| crystal | space group | system | functional | remark | average DOS within approximately ±0.2 eV of the Fermi level [states/eV per atom] |
|---|---|---|---|---|---|
| Ba2 Cu1 O3(1 0 0) slab | No. 71 | film 5.6 angstroms in thickness | DFT-r2SCAN | doubtful | 0.322 |